First-principles data

Formula  Space group  Method  Result
Ba8Pd3Au  R-3m, No. 166  r2SCAN+rVV10  abs(CQ) for Au 81.9 MHz; Au NQR frequency ν_NQR (highest line) 41.0 MHz
KHgAlBr4  Imma, No. 74  r2SCAN+rVV10  abs(CQ) for Hg 27.7 MHz; Hg NQR frequency ν_NQR (highest line) 15.0 MHz
InHfIrO6  P42nm, No. 102  r2SCAN  abs(CQ) for Hf 1541 MHz; Hf NQR frequency ν_NQR (highest line) 329 MHz; EFG Vzz (Ir) 24.1 ×10²¹ V/m²; asymmetry parameter of the electric field gradient at Ir 0.17; abs(CQ) for Ir 475 MHz; Ir NQR frequency ν_NQR (highest line) 239 MHz
YRhAu2  I4/mmm, No. 139  r2SCAN  abs(CQ) for Au 73.0 MHz; Au NQR frequency ν_NQR (highest line) 36.5 MHz
Ba2AuZn3Sn4  P-4m2, No. 115  r2SCAN  abs(CQ) for Au 101 MHz; Au NQR frequency ν_NQR (highest line) 50.7 MHz
CuIrS2  R-3m, No. 166  r2SCAN  abs(CQ) for Ir 271 MHz; Ir NQR frequency ν_NQR (highest line) 136 MHz
Y4ZnAl  P4/mmm, No. 123  r2SCAN  abs(CQ) for Al 4.55 MHz; Al NQR frequency ν_NQR (highest line) 1.37 MHz
Rb3IrF8  P63mc, No. 186  r2SCAN  abs(CQ) for Ir 850 MHz; Ir NQR frequency ν_NQR (highest line) 425 MHz
KHgBC3N3Cl  P21/c, No. 14  r2SCAN  abs(CQ) for Hg 649 MHz; Hg NQR frequency ν_NQR (highest line) 325 MHz; EFG Vzz (B) 0.088 ×10²¹ V/m²; asymmetry parameter of the electric field gradient at B 0.49; abs(CQ) for B 0.086 MHz; B NQR frequency ν_NQR (highest line) 0.045 MHz
CsHgScTe3  Cmcm, No. 63  r2SCAN+rVV10  abs(CQ) for Hg 112 MHz; Hg NQR frequency ν_NQR (highest line) 61.5 MHz
VIrP  Pnma  r2SCAN  abs(CQ) for Ir 112 MHz; Ir NQR frequency ν_NQR (highest line) 57.7 MHz
RbAcHgO3  P21/m, No. 11  r2SCAN  abs(CQ) for Hg 726 MHz; Hg NQR frequency ν_NQR (highest line) 363 MHz
CaPt2B2C  I4/mmm, No. 139  r2SCAN  abs(CQ) for B 1.77 MHz; B NQR frequency ν_NQR (highest line) 0.886 MHz; EFG Vzz (C) -2.60 ×10²¹ V/m²
CoIr3  Pm-3m, No. 221  r2SCAN  abs(CQ) for Ir 180 MHz; Ir NQR frequency ν_NQR (highest line) 90.0 MHz
Hf4CuAu  P4/mmm, No. 123  r2SCAN  abs(CQ) for Au 278 MHz; Au NQR frequency ν_NQR (highest line) 139 MHz
Sr2Ni3IrGe4  P-4m2, No. 115  r2SCAN  abs(CQ) for Ir 12.5 MHz; Ir NQR frequency ν_NQR (highest line) 6.23 MHz
La2Mg4IrAu  Amm2, No. 38  r2SCAN  abs(CQ) for Au 357 MHz; Au NQR frequency ν_NQR (highest line) 189 MHz
Ba2HgWO6  C2/m, No. 12  r2SCAN  abs(CQ) for Hg 30.1 MHz; Hg NQR frequency ν_NQR (highest line) 15.4 MHz
Cs2NbAt2Br4  I4/mmm, No. 139  r2SCAN+rVV10  abs(CQ) for Br 119 MHz; Br NQR frequency ν_NQR (highest line) 60.4 MHz
Mn2AuC  R-3m, No. 166  r2SCAN  abs(CQ) for Au 187 MHz; Au NQR frequency ν_NQR (highest line) 93.6 MHz; EFG Vzz (C) 0.26 ×10²¹ V/m²
BaHgIn3  I4mm  r2SCAN  abs(CQ) for Hg 66.4 MHz; Hg NQR frequency ν_NQR (highest line) 33.2 MHz
SrAuSn4  Cmcm, No. 63  r2SCAN  abs(CQ) for Au 50.6 MHz; Au NQR frequency ν_NQR (highest line) 26.6 MHz
ScAuIn2  I4/mmm  r2SCAN  abs(CQ) for Au 50.0 MHz; Au NQR frequency ν_NQR (highest line) 25.0 MHz
KHgPS4  P21/m, No. 11  r2SCAN+rVV10  abs(CQ) for Hg 268 MHz; Hg NQR frequency ν_NQR (highest line) 144 MHz